tetragonal ordered Cd0.5Zn0.5O (space group P-4m2, no. 115) / r2SCAN+SOC (remark: The undoped crystal's own electrons and holes change the coefficient by 10 μV/K or more up to 10¹⁹ per cm³ at 600 K and up to 10²⁰ at 900 K, and the second set's often at heavier doping and lower temperature too. Those values, of which some even have their sign reversed, hang on the gap, and on giving electrons and holes the same relaxation time. r2SCAN usually makes a gap too narrow. HSE06 gives these bands a gap of 1.44 eV) / equilibrium electron-hole pair density of the undoped crystal at 300 K 7.5e+15 per cm³ / equilibrium electron-hole pair density of the undoped crystal at 600 K 8.5e+17 per cm³ / equilibrium electron-hole pair density of the undoped crystal at 900 K 5.5e+18 per cm³
trigonal ordered Hg0.5Cd0.5S (space group P3m1, no. 156) / r2SCAN+SOC (remark: The undoped crystal's own electrons and holes change the coefficient by 10 μV/K or more up to 10¹⁸ per cm³ at 600 K and up to 10¹⁹ at 900 K, and the second set's often at heavier doping and lower temperature too. Those values, of which some even have their sign reversed, hang on the gap, and on giving electrons and holes the same relaxation time. r2SCAN usually makes a gap too narrow. HSE06 gives these bands a gap of 1.17 eV) / equilibrium electron-hole pair density of the undoped crystal at 600 K 6.2e+16 per cm³ / equilibrium electron-hole pair density of the undoped crystal at 900 K 7.9e+17 per cm³
rhombohedral AsCdInS (space group R3m, no. 160) / HSE06+SOC / equilibrium electron-hole pair density of the undoped crystal at 600 K 3.1e+15 per cm³ / equilibrium electron-hole pair density of the undoped crystal at 900 K 9e+16 per cm³
CaBi2Te4 (space group R-3m) / r2SCAN+SOC (remark: The undoped crystal's own electrons and holes change the coefficient by 10 μV/K or more up to 10¹⁸ per cm³ at 300 K, up to 10¹⁹ at 600 K and up to 10²⁰ at 900 K, and the second set's often at heavier doping and lower temperature too. Those values, of which some even have their sign reversed, hang on the gap, and on giving electrons and holes the same relaxation time. r2SCAN usually makes a gap too narrow. HSE06 gives these bands a gap of 0.16 eV) / equilibrium electron-hole pair density of the undoped crystal at 300 K 5.1e+17 per cm³ / equilibrium electron-hole pair density of the undoped crystal at 600 K 4.8e+18 per cm³ / equilibrium electron-hole pair density of the undoped crystal at 900 K 1.6e+19 per cm³
monoclinic N3WY (space group P21/m, no. 11) / r2SCAN+SOC / equilibrium electron-hole pair density of the undoped crystal at 900 K 3.3e+15 per cm³
monoclinic CdPSbSn (space group Cc, no. 9) / HSE06+SOC / equilibrium electron-hole pair density of the undoped crystal at 300 K 2.3e+13 per cm³ / equilibrium electron-hole pair density of the undoped crystal at 600 K 2e+16 per cm³ / equilibrium electron-hole pair density of the undoped crystal at 900 K 2.9e+17 per cm³
hexagonal Ga2Yb (space group P63/mmc, no. 194) / r2SCAN+SOC (remark: The undoped crystal's own electrons and holes change the coefficient by 10 μV/K or more up to 10²¹ per cm³ at 300 K, up to 10²¹ at 600 K and up to 10²¹ at 900 K, and the second set's often at heavier doping and lower temperature too. Those values, of which some even have their sign reversed, hang on the overlap, and on giving electrons and holes the same relaxation time. r2SCAN can close a real gap) / equilibrium electron-hole pair density of the undoped crystal at 300 K 1.3e+21 per cm³ / equilibrium electron-hole pair density of the undoped crystal at 600 K 2.1e+21 per cm³ / equilibrium electron-hole pair density of the undoped crystal at 900 K 2.9e+21 per cm³
NdSb (space group Fm-3m) / r2SCAN+SOC (remark: The undoped crystal's own electrons and holes change the coefficient by 10 μV/K or more up to 10²¹ per cm³ at 300 K, up to 10²¹ at 600 K and up to 10²¹ at 900 K, and the second set's often at heavier doping and lower temperature too. Those values, of which some even have their sign reversed, hang on the overlap, and on giving electrons and holes the same relaxation time. r2SCAN can close a real gap. In the DFT code and without spin-orbit coupling, HSE06 gives these bands no gap) / equilibrium electron-hole pair density of the undoped crystal at 300 K 3.9e+20 per cm³ / equilibrium electron-hole pair density of the undoped crystal at 600 K 4.1e+20 per cm³ / equilibrium electron-hole pair density of the undoped crystal at 900 K 4.4e+20 per cm³
tetragonal CsGa3 (space group I-4m2, no. 119) / r2SCAN+SOC (remark: The undoped crystal's own electrons and holes change the coefficient by 10 μV/K or more up to 10¹⁹ per cm³ at 600 K and up to 10²⁰ at 900 K, and the second set's often at heavier doping and lower temperature too. Those values hang on the gap, and on giving electrons and holes the same relaxation time. r2SCAN usually makes a gap too narrow. HSE06 gives these bands a gap of 0.43 eV) / equilibrium electron-hole pair density of the undoped crystal at 300 K 6.1e+16 per cm³ / equilibrium electron-hole pair density of the undoped crystal at 600 K 4.3e+18 per cm³ / equilibrium electron-hole pair density of the undoped crystal at 900 K 2.5e+19 per cm³
tetragonal Ag2BeSe4Sn (space group I-42m, no. 121) / r2SCAN+SOC (remark: The undoped crystal's own electrons and holes change the coefficient by 10 μV/K or more up to 10¹⁸ per cm³ at 300 K, up to 10¹⁹ at 600 K and up to 10²⁰ at 900 K, and the second set's often at heavier doping and lower temperature too. Those values, of which some even have their sign reversed, hang on the gap, and on giving electrons and holes the same relaxation time. r2SCAN usually makes a gap too narrow. HSE06 gives these bands a gap of 0.64 eV) / equilibrium electron-hole pair density of the undoped crystal at 300 K 2e+17 per cm³ / equilibrium electron-hole pair density of the undoped crystal at 600 K 3.5e+18 per cm³ / equilibrium electron-hole pair density of the undoped crystal at 900 K 1.6e+19 per cm³
monoclinic Cu2SSeTeZr (space group C2/m, no. 12) / r2SCAN+SOC (remark: The undoped crystal's own electrons and holes change the coefficient by 10 μV/K or more up to 10¹⁹ per cm³ at 600 K and up to 10¹⁹ at 900 K, and the second set's often at heavier doping and lower temperature too. Those values hang on the gap, and on giving electrons and holes the same relaxation time. r2SCAN usually makes a gap too narrow. HSE06 gives these bands a gap of 0.70 eV) / equilibrium electron-hole pair density of the undoped crystal at 300 K 6.6e+16 per cm³ / equilibrium electron-hole pair density of the undoped crystal at 600 K 3.1e+18 per cm³ / equilibrium electron-hole pair density of the undoped crystal at 900 K 1.5e+19 per cm³
β-GeTe / HSE06+SOC / equilibrium electron-hole pair density of the undoped crystal at 300 K 8.8e+15 per cm³ / equilibrium electron-hole pair density of the undoped crystal at 600 K 1.1e+18 per cm³ / equilibrium electron-hole pair density of the undoped crystal at 900 K 9.8e+18 per cm³
orthorhombic Au2GeSe4Sr (space group I222, no. 23) / r2SCAN+SOC (remark: The undoped crystal's own electrons and holes change the coefficient by 10 μV/K or more up to 10¹⁸ per cm³ at 900 K, and the second set's often at heavier doping and lower temperature too. Those values hang on the gap, and on giving electrons and holes the same relaxation time. r2SCAN usually makes a gap too narrow. HSE06 gives these bands a gap of 1.11 eV) / equilibrium electron-hole pair density of the undoped crystal at 600 K 3.6e+16 per cm³ / equilibrium electron-hole pair density of the undoped crystal at 900 K 7.1e+17 per cm³
monoclinic CdCu2GeS2Se2 (space group C2, no. 5) / r2SCAN+SOC (remark: The undoped crystal's own electrons and holes change the coefficient by 10 μV/K or more up to 10¹⁸ per cm³ at 600 K and up to 10¹⁹ at 900 K, and the second set's often at heavier doping and lower temperature too. Those values, of which some even have their sign reversed, hang on the gap, and on giving electrons and holes the same relaxation time. r2SCAN usually makes a gap too narrow. HSE06 gives these bands a gap of 1.18 eV) / equilibrium electron-hole pair density of the undoped crystal at 300 K 1.1e+15 per cm³ / equilibrium electron-hole pair density of the undoped crystal at 600 K 2.9e+17 per cm³ / equilibrium electron-hole pair density of the undoped crystal at 900 K 2.6e+18 per cm³
tetragonal Ba2BiCa2OSb (space group I4mm, no. 107) / r2SCAN+SOC (remark: The undoped crystal's own electrons and holes change the coefficient by 10 μV/K or more up to 10¹⁹ per cm³ at 600 K and up to 10¹⁹ at 900 K, and the second set's often at heavier doping and lower temperature too. Those values hang on the gap, and on giving electrons and holes the same relaxation time. r2SCAN usually makes a gap too narrow. HSE06 gives these bands a gap of 0.39 eV) / equilibrium electron-hole pair density of the undoped crystal at 300 K 3.2e+16 per cm³ / equilibrium electron-hole pair density of the undoped crystal at 600 K 1.2e+18 per cm³ / equilibrium electron-hole pair density of the undoped crystal at 900 K 5.4e+18 per cm³
Zr2TiPd4As4 (space group Pm) / HSE06+SOC / equilibrium electron-hole pair density of the undoped crystal at 300 K 3.3e+20 per cm³ / equilibrium electron-hole pair density of the undoped crystal at 600 K 3.8e+20 per cm³ / equilibrium electron-hole pair density of the undoped crystal at 900 K 4.5e+20 per cm³